ZrGeTe₄ (Cmc2₁), I_{Te} center, site at 0 0.22 0.42, multiplicity 4, Wyckoff letter a; r2SCAN+rVV10 with HSE06 band edges; transition level above valence band (+1/0): 0.72 eV; transition level below conduction band (+1/0): 0.02 eV
yttrium gallium sulfide Y₃GaS₆ (Cmc2₁), S_{Ga} center; r2SCAN with HSE06 band edges; transition level above valence band (+3/+2): 0.01 eV; transition level below conduction band (+3/+2): 3.08 eV; transition level above valence band (+2/+1): 0.27 eV; transition level below conduction band (+2/+1): 2.83 eV; transition level above valence band (0/-1): 1.06 eV; transition level below conduction band (0/-1): 2.03 eV